Calculated properties

r2SCAN+rVV10 predicts that R3m NiS(112̄0) on P2₁ Te₂O₅(001) has a shortest film–substrate distance of 1.93 Å and an interfacial dipole shift of 0.47 eV.
r2SCAN+rVV10 gives the Au(111)/1L-Bi₂Te₃ junction a work of adhesion W_adh for rigid separation of 0.772 J m⁻², an equilibrium interlayer distance d_eq of 2.633 Å, a WF of the contact of 5.252 eV and a vacuum-level shift ΔE_vac upon sheet adsorption of -0.778 eV.
r2SCAN+rVV10 predicts that Fd3̄m HfW₂(100) on I4̄ Cu₂ZnSnS₄(100) has a shortest film–substrate distance of 2.35 Å and an interfacial dipole shift of -0.83 eV.
r2SCAN+rVV10 with HSE06 band edges predicts that Pm-3m LaAlO3(110) on R-3m GeSb2Te4(0001) has a valence band offset ΔE_v (positive if lower in GeSb₂Te₄) of -2.84 eV.